First-principles data

Within isotropic Eliashberg theory in PBEsol, CaNbN2 (R-3m) is found to have an isotropic Migdal–Eliashberg critical temperature of 19.9 K. fcc Ra was studied in r2SCAN meta-GGA, where its formation enthalpy equals 0.0 eV atom⁻¹.